Computed values

HSE06 on r2SCAN geometries predicts that a Zn atom (neighbours O at 1.90, 1.96 and 2.10 Å; H at 1.72 Å; nearest metal Zn at 2.94 Å; 1.72 Å from the defect) at an O vacancy holding one H (charge -1; as H on metal; the missing O was bonded to 3 In and 1 Zn; nearest metals In at 2.1 Å, Zn at 2.3 Å, In at 2.5 Å, In at 2.8 Å and Ga at 3.0 Å) in am-InGaZnO$_{4}$ (remark: such values missed their lab check; a learned potential made the glass; it may ionize in a larger cell; metals trap two of the electrons, and in HSE06 such forms are almost never as stable as charge +1; includes a lasting rearrangement of the glass) has a zinc-67 quadrupolar coupling C_Q of 24.1 MHz and a η (EFG) of 0.14.
HSE06 on r2SCAN geometries gives a Zn atom (bonded to 4 O; to 5 O without the defect; 2.59 Å from the defect) at interstitial H (charge +1; as a hydroxyl; nearest metals Zn at 2.5 Å, Zn at 2.5 Å, Zn at 2.6 Å, Zn at 2.6 Å and Zn at 2.6 Å) in amorphous ternary oxide containing indium and zinc in a mole ratio of 1 to 3 (remark: such values missed their lab check; a learned potential made the glass; includes a lasting rearrangement of the glass) a zinc-67 quadrupolar coupling C_Q of -16.5 MHz.
LAK on r2SCAN geometries predicts that a Zn atom (bonded to 4 O; 2.41 Å from the defect) at an O vacancy holding two H (charge +2; as one H on metal and a hydroxyl; the missing O was bonded to 3 In; nearest metals In at 2.1 Å, In at 2.2 Å, In at 2.9 Å, Zn at 3.5 Å and In at 3.6 Å) in amorphous ternary oxide containing indium and zinc in a mole ratio of 1 to 5 (remark: such values missed their lab check; a learned potential made the glass) has a zinc-67 quadrupolar coupling C_Q of -16.3 MHz.
HSE06 on r2SCAN geometries predicts that a Zn atom (bonded to 5 O; 3.73 Å from the defect) at an O vacancy holding one H (charge +1; as H on metal; the missing O was bonded to 4 Zn; nearest metals Zn at 1.9 Å, Zn at 2.1 Å, Zn at 2.4 Å, Zn at 2.8 Å and Zn at 2.9 Å) in a-In–Ga–Zn–O with cation ratio In:Ga:Zn = 1:1:4 (remark: such values missed their lab check; a learned potential made the glass) has a zinc-67 quadrupolar coupling C_Q of -14.5 MHz.
LAK on r2SCAN geometries predicts that a Zn atom (bonded to 4 O at 1.89 to 2.20 Å) in amorphous ternary oxide containing gallium and zinc in a mole ratio of 1 to 5 (defect-free quenched configuration #2) (remark: such values missed their lab check; a learned potential made the glass) has a zinc-67 quadrupolar coupling C_Q of 21.3 MHz.
LAK on r2SCAN geometries predicts that a Zn atom (bonded to 4 O; 3.72 Å from the defect) at interstitial H (charge -1; as a hydroxyl; nearest metals In at 2.6 Å, In at 2.7 Å, In at 2.7 Å, Zn at 2.9 Å and Zn at 3.1 Å) in amorphous ternary oxide containing indium and zinc in a mole ratio of 1 to 1 (remark: such values missed their lab check; a learned potential made the glass; metals trap two of the electrons, and in HSE06 such forms are almost never as stable as charge +1; includes a lasting rearrangement of the glass) has a zinc-67 quadrupolar coupling C_Q of 24.2 MHz.
LAK on r2SCAN geometries predicts that a Zn atom (bonded to 4 O; 2.35 Å from the defect) at interstitial H (charge -1; as a hydroxyl; nearest metals Zn at 2.3 Å, Zn at 2.5 Å, Zn at 2.7 Å, In at 2.7 Å and In at 2.8 Å) in a-In–Ga–Zn–O with cation ratio In:Ga:Zn = 4:2:3 (remark: such values missed their lab check; a learned potential made the glass; it may ionize in a larger cell; metals trap two of the electrons, and in HSE06 such forms are almost never as stable as charge +1) has a zinc-67 quadrupolar coupling C_Q of 11.9 MHz.
LAK on r2SCAN geometries predicts that a Zn atom (bonded to 4 O; to 5 O without the defect; 2.24 Å from the defect) at an O vacancy (charge +2; the missing O was bonded to 2 Ga and 1 Zn; nearest metals Zn at 2.2 Å, Ga at 2.3 Å, Ga at 2.3 Å, Ga at 3.0 Å and Ga at 3.2 Å) in a-In–Ga–Zn–O with cation ratio In:Ga:Zn = 1:2:1 (remark: such values missed their lab check; a learned potential made the glass) has a zinc-67 quadrupolar coupling C_Q of 28.7 MHz.